Computed values

Crystal, Space group, System, Theory, Remark, Result
HfZrO4, Pc, "Ga on Hf's site next to Ti on Hf's site, an ordered alloy, in its lowest form at each charge", r²SCAN, the pair may not be bound; not checked against measurements, "defect relaxation volume in charge state -2 at E_F = E_VBM 0.4 Å3; relaxation volume for q = -2, E_F at the CBM -3.8 Å3"
diamond cubic Si, "Fd-3m, No. 227", "Se_Si-Sn_Si, most stable geometry for each charge state", HSE, -, "defect relaxation volume in charge state +2 at E_F = E_VBM 16.8 Å3; relaxation volume for q = +2, E_F at the CBM 11.1 Å3; dE_f/dε_∥ ((001) biaxial strain, tension positive, charge state +2, E_F = E_VBM) -129 meV/%; minimum ∂E_form/∂ε over orientations, uniaxial tension along [110] with lateral relaxation, charge state +2, Fermi level at E_v -64 meV/%; upper limit over orientations of the formation energy vs. tensile strain slope, uniaxial stress along [110], charge +2, Fermi energy at the valence band edge -57 meV/%"